First-principles data

compound; space group; case; functional; remark; result
MoWC; P3m1; (11-20) surface plane, 6.1 Å slab; DFT-PBE; doubtful: it includes the strain energy of another functional's geometry; surface energy 3.14 J/m2
Al; I4/mmm; Si substituting for Al, 1 in 36; DFT-PBEsol; -; density of states within about 0.4 eV of the Fermi level 0.389 states/eV per atom
GaAlNP; P3m1; (11-20) surface, 8.7 Å film; r2SCAN+D3(BJ); -; calculated band gap 1.10 eV
Au₅Sr; P6/mmm; -; PET-OMAD-S (machine-learned potential); -; formation energy -0.43 eV/atom
In₃AlSb₂As₂; Cmm2; -; DFT-PBEsol; -; "density 5.305 g/cm³; mean distance to the nearest neighbour 2.609 Å; lattice constant a 8.741 Å; lattice constant b 8.809 Å; lattice constant c 6.218 Å; mean distance from As to its 4 nearest neighbours 2.628 Å"
WTe₂; Pmn2₁; 2D sheet, 2 layers thick; rev-vdW-DF2; -; density of states within about 0.2 eV of the Fermi level 0.188 states/eV per atom
NbTiC; P3m1; substitutional Zr impurity at the Nb site, substituted fraction x = 1/9; DFT-PBE; -; substitution energy 0.12 eV
SnGeSSe₃; P3m1; substitutional P impurity at the Se site (site 3 of 3), substituted fraction x = 1/12; r2SCAN+D3(BJ); -; "lattice constant a 3.683 Å; lattice constant c 12.01 Å; mean distance from the doped site to its 3 nearest neighbours 2.432 Å; change in volume per atom -0.973 %"